DFT results

Crystal  Theory  Remark  Barrier height Φ$_{Bn}$ [eV]  Barrier height Φ$_{Bp}$ [eV]
CuAl(001)/In$_{4}$Se$_{3}$(010) contact  r2SCAN+rVV10 with HSE06 band edges  this method failed a lab check: a barrier's change between two metals on one substrate  0.14  0.48
ScAs–GaN(0001) interface  r2SCAN with HSE06 band edges  this method failed its lab check  2.09  1.06